Calculated properties

compound  space group  case  expt.  functional  remark  result
beryllium cadmium sulfide (BeCd4S5)  I-4  pressurized to 1 GPa  -  DFT-PBEsol  -  static relative permittivity 9.5
Sr4Ti3O10  I4/mmm  -0.5% biaxial strain in the (001) plane  unstrained Sr4Ti3O10 (Ruddlesden-Popper, I4/mmm): a = 3.9, c = 28.1 Å  DFT-r2SCAN  -  unit cell dimension a 3.885 Å; length of lattice vector c 28.24 Å; volumetric mass density 5.096 g/cm³; mean NN distance 2.105 Å; minimum first-shell distance around Ti 1.943 Å; d_max from Ti to its first coordination shell 1.995 Å
lithium sodium molybdenum selenide (LiNaMoSe4)  I-4  -  -  r2SCAN50  -  computed direct band gap 4.371 eV
scandium monotelluride  P63/mmc  -  -  DFT-HSE06  -  lowest ω_opt(Γ) (< 0 if imaginary) 75.98 cm-1
intermetallic Hf4IrAu  P4/mmm  +3% strain applied along the [001] axis  -  DFT-PBEsol  -  average volume per atom 19.2 Å3/atom
TlGaSSe  P63mc  -  -  HSE06+D3(BJ)  -  computed band-gap energy 0.94 eV
intermetallic TaAgGa2  P4/mmm  -  -  DFT-PBEsol  -  density of states within about 0.2 eV of the Fermi energy 0.297 states/eV per atom; shear modulus (VRH average) 57.42 GPa; VRH-averaged elastic modulus E 152.6 GPa; elastic stiffness constant C11 203.2 GPa; elastic stiffness constant C12 129.9 GPa; elastic stiffness constant C13 115.0 GPa
ordered Sc0.75In0.25N  I4/mmm  -  -  DFT-HSE06  -  unit cell dimension a 4.526 Å; length of lattice vector c 9.076 Å; volumetric mass density 5.462 g/cm³; mean NN distance 2.236 Å
ordered W0.5Mo0.5O2  Imm2  -  -  DFT-PBEsol  -  unit cell dimension a 4.057 Å; b lattice parameter 5.987 Å; volumetric mass density 5.645 g/cm³; mean NN distance 1.887 Å
Ti5Cu3  Im-3m  -  -  DFT-PBEsol  without LO-TO splitting  highest phonon wavenumber at q = 0 (without LO–TO splitting) 237 cm-1
MgScNO  P4/mmm  uniaxial ε_[001] = +2.4%, ε_⊥ = 0  -  DD-RSH-CAM  -  computed direct band gap 2.358 eV
ordered Hf0.5Ti0.5Ru  Fm-3m  under biaxial strain of +1.2% in the (001) plane  -  mBEEF  -  average volume per atom 15.6 Å3/atom